orthorhombic HOF (space group P2₁2₁2₁, #19)
functional: the Bethe-Salpeter equation for an X-ray absorption spectrum (on r2SCAN's bands)
X-ray absorption cross section at the first maximum of the fluorine K edge from the Bethe–Salpeter equation: 5.35 Mb